When the (11-20) surface of TaNiCu in P-6m2 (4.1 Å film) is calculated with PBEsol+DMFT, the largest lasting moment of a d shell in the paramagnet is 0.097 μB, the largest instantaneous moment of a d shell is 1.036 μB and the mass enhancement of the quasiparticles is 1.185.

When Ge substituting for Al (12-fold site) in YCoAl5 in P4/mmm (1 in 20) is calculated with PBEsol+DMFT, the largest lasting moment of a d shell in the paramagnet is 0.059 μB and the largest instantaneous moment of a d shell is 1.324 μB.

When TiTe2 in P6_3mc, no. 186 is calculated with PBEsol+DMFT, the largest lasting moment of a d shell in the paramagnet is 0.126 μB, the largest instantaneous moment of a d shell is 1.541 μB and the mass enhancement of the quasiparticles is 1.153.

When MnNaCs2H6 in P-3m1, no. 164 is calculated with PBEsol+DMFT, the largest lasting moment of a d shell in the paramagnet is 2.261 μB and the largest instantaneous moment of a d shell is 2.536 μB.

We ran PBEsol+DMFT on Nb-site Sn (Sn_{Nb}) in NbTa2CrC4 in R3m, no. 160 (1-in-4 replacement) and found that its largest lasting moment of a d shell in the paramagnet is 1.639 μB and its largest instantaneous moment of a d shell is 2.409 μB.

When Co-site Mn (Mn_{Co}) (12-fold site) in Co9GdSi2 in I4_1/amd, no. 141 (1-in-18 replacement) is calculated with PBEsol+DMFT, the largest lasting moment of a d shell in the paramagnet is 2.891 μB and the largest instantaneous moment of a d shell is 3.197 μB.

We ran PBEsol+DMFT on Al8RuFe3Ni4La4 in I-42m, no. 121 and found that its largest lasting moment of a d shell in the paramagnet is 1.087 μB, its largest instantaneous moment of a d shell is 1.987 μB and its mass enhancement of the quasiparticles is 1.657.

When B-site C (C_{B}) in RhIr4Y2B4 in Fmmm, no. 69 (x_C = 25%) is calculated with PBEsol+DMFT, the largest lasting moment of a d shell in the paramagnet is 0.045 μB and the largest instantaneous moment of a d shell is 1.242 μB.

When Mn2SrF6(10-11) surface in P-31m, no. 162 (14.0 Å thick film) is calculated with PBEsol+DMFT, the largest lasting moment of a d shell in the paramagnet is 4.920 μB and the largest instantaneous moment of a d shell is 4.928 μB.

We ran PBEsol+DMFT on Ta-site Sn (Sn_{Ta}) in MnNbTaB4 in Imm2, no. 44 (1-in-5 replacement) and found that its largest lasting moment of a d shell in the paramagnet is 1.950 μB and its largest instantaneous moment of a d shell is 2.560 μB.

We ran PBEsol+DMFT on Ti substituting for Pt in Pt3Al in Pm-3m (8.33% Ti) and found that its largest lasting moment of a d shell in the paramagnet is 0.075 μB and its largest instantaneous moment of a d shell is 1.520 μB.

When VGaMgS3Se in Cm, no. 8 is calculated with PBEsol+DMFT, the largest lasting moment of a d shell in the paramagnet is 2.028 μB and the largest instantaneous moment of a d shell is 2.328 μB.